DFT results

HSE06 run on Y2HfO5 in Cmcm finished: calculated smallest direct gap = 5.957 eV
HISS+SOC run on orthorhombic ordered CdS0.25Te0.75 in #25 finished: calculated smallest direct gap = 1.432 eV
optB88-vdW run on AgSr2Br5 in C2/c finished: calculated smallest direct gap = 2.187 eV
HSE06 run on monoclinic Li2GaAlSe2S2 in #5 finished: calculated smallest direct gap = 3.208 eV
HSE06 run on rock-salt SrS in #225, under uniaxial strain of +0.8% in the [111] direction finished: calculated smallest direct gap = 3.980 eV; vs measured: unstrained SrS (NaCl type, Fm-3m): smallest direct gap 4.83 eV (single crystal, 2 K, direct gap at X point)
HSE06 run on trigonal Ba3Hf2SnO9 in #164 finished: calculated smallest direct gap = 6.153 eV
DD-r2SCANH run on zinc-blende CdSe, under uniaxial strain of -0.8% in the [111] direction finished: calculated smallest direct gap = 1.517 eV; vs measured: unstrained CdSe (sphalerite, F-43m): band gap 1.7 eV (300 K, direct)
PBE0-1/3 run on ringwoodite (Mg2SiO4), (001) plane strained biaxially by -1.2% finished: calculated smallest direct gap = 8.800 eV; vs measured: unstrained Mg2SiO4 (forsterite, olivine, Pnma): band gap 8.8 eV (approximate)
DSH run on rhombohedral Ba4MgTe5 in #166 finished: calculated smallest direct gap = 3.033 eV
r2SCAN run on sulvanite Cu3NbS4 finished: calculated smallest direct gap = 2.261 eV
evGW@r2SCAN run on GaIn4P2As3 in Imm2 finished: calculated smallest direct gap = 0.885 eV
HSE06 run on SnSeS4 in P2/m, at 2 GPa finished: calculated smallest direct gap = 2.085 eV
HSE06+D3(BJ) run on Janus SnSSe, under uniaxial strain of +2% in the [11-20] direction finished: calculated smallest direct gap = 2.106 eV
rev-vdW-DF2 run on rhombohedral Pb4SnTe5 in #166, (0001) plane strained biaxially by -3% finished: calculated smallest direct gap = 0.525 eV; vs measured: Pb0.8Sn0.2Te (alloy, Fm-3m): band gap 0.21 eV (300 K, p-type, near-surface region, from extrapolation of capacitance curve, electrolyte capacitance-voltage)
r2SCAN run on monoclinic YClBr2 in #12, (001) plane strained biaxially by +1.5% finished: calculated smallest direct gap = 4.603 eV
SCAN run on tetragonal RbNaTe in #129 finished: calculated smallest direct gap = 2.497 eV